HSE06 with spin–orbit coupling gives n-type carriers in HfB2O5 (P2_1/c) a thermoelectric power (TEP) at 900 K with doping of 1e+18 per cubic centimetre of -766 uV/K, a thermoelectric power (TEP) at 900 K with doping of 1e+19 per cubic centimetre of -568 uV/K, a thermoelectric power (TEP) at 900 K with doping of 1e+20 per cubic centimetre of -371 uV/K and a thermoelectric power (TEP) at 900 K with doping of 1e+21 per cubic centimetre of -184 uV/K. HSE06 with spin–orbit coupling gives positive charge carriers (holes) in hexaindium heptasulfide (P2_1/m) a thermoelectric power (TEP) at 900 K with doping of 1e+18 per cubic centimetre of 399 uV/K, a thermoelectric power (TEP) at 900 K with doping of 1e+19 per cubic centimetre of 348 uV/K, a thermoelectric power (TEP) at 900 K with doping of 1e+20 per cubic centimetre of 165 uV/K and a thermoelectric power (TEP) at 900 K with doping of 1e+21 per cubic centimetre of 53 uV/K. HSE06 with spin–orbit coupling predicts that positive charge carriers (holes) in Ag2BeSnSe4 (I-4) has a thermoelectric power (TEP) at 900 K with doping of 1e+18 per cubic centimetre of 718 uV/K, a thermoelectric power (TEP) at 900 K with doping of 1e+19 per cubic centimetre of 520 uV/K, a thermoelectric power (TEP) at 900 K with doping of 1e+20 per cubic centimetre of 327 uV/K and a thermoelectric power (TEP) at 900 K with doping of 1e+21 per cubic centimetre of 159 uV/K. HSE06 with spin–orbit coupling predicts that n-type carriers in Cu2WO4 (P-1) (remark: The electrons are so heavy that they may hop rather than move in bands, which the calculation assumes) has a thermoelectric power (TEP) at 900 K with doping of 1e+18 per cubic centimetre of -793 uV/K, a thermoelectric power (TEP) at 900 K with doping of 1e+19 per cubic centimetre of -595 uV/K, a thermoelectric power (TEP) at 900 K with doping of 1e+20 per cubic centimetre of -396 uV/K and a thermoelectric power (TEP) at 900 K with doping of 1e+21 per cubic centimetre of -197 uV/K.